- the reactant complex of the gas-phase abstraction RuF5 + SiCl3 → RuF4 + SiCl3F, quintet: r2SCAN-D4//ωB97X-D3(BJ) (remark: not checked against measurements) ΔH(298 K) relative to separated reactants -82.3 kJ mol⁻¹
- the gas-phase reaction GeF4 + H2S → GeF3(SH) + HF: PBE0-D3(BJ) (remark: not checked against measurements; the barrier from the reactants' complex may be much higher) enthalpy of activation, ΔH‡, at T = 298 K for a single step, with separated reactants as the zero of enthalpy 70.2 kJ mol⁻¹, activation entropy ΔS‡ at 298 K and 1 bar, elementary step, referenced to the isolated reactants -136 J/(mol K)
- polar orthorhombic (Pca21) HfO$_2$, (001) film, biaxial in-plane strain of +1%: r2SCAN+rVV10 (remark: not checked against measurements) mean static dielectric constant at fixed strain 21.9, static dielectric constant normal to the film at fixed strain 22.0, average high-frequency dielectric constant ε$_∞$ 4.73, κ along the long axis a (static, fixed strain) 19.4, ε$_{22}$^S (static) 24.4, ε$_c$ at fixed strain (static, polar axis) 22.0
- the reaction Rh(C2H4)2Cp(g) + 25/2 N2O(g) → Rh(s) + 2 C2H4(g) + 5 CO2(g) + 25/2 N2(g) + 5/2 H2O(g): rev-vdW-DF2 (remark: this method missed its lab check, putting depositions too far uphill) ΔE$_{el}$ for the reaction -29.55 eV, reaction free energy at 200 °C with each gas at 1 bar -36.27 eV, reaction free energy at 300 °C with each gas at 1 bar -37.54 eV, reaction free energy at 400 °C with each gas at 1 bar -38.84 eV